## m-zirconia, La_Zr–N_O, charge -1, spin 1/2, on the O site with 4 Zr at a mean 2.21 Å, about C1 symmetry, nucleus: Zr with 6 O at 2.06 to 2.26 Å and 1 N at 2.28 Å, 2.28 Å from the atom with the most spin
HSE results
remark: this charge is never the stable one
quadrupolar coupling constant of ⁹¹Zr: -17.7 MHz
η_Q: 0.78
Voronoi spin population of the atom: -0.005 electrons
PAW-sphere s spin population of the atom: -0.002 electrons
PAW-sphere p spin population of the atom: -0.001 electrons
N_d↑ − N_d↓ in the atom's PAW sphere: -0.005 electrons

## HfZrO4 (space group Pc), Si on Hf's site next to Ta on Hf's site, polar orthorhombic phase, Hf and Zr in alternate (001) planes, charge 0, spin 1/2, about C1 symmetry, nucleus: Zr with 7 O at 2.06 to 2.26 Å, 3.35 Å from the atom with the most spin
PBEsol on HSE06 geometries results
remark: not checked against measurements; this charge is never the stable one; the sign means little, as η is near 1
quadrupolar coupling constant of ⁹¹Zr: -20.3 MHz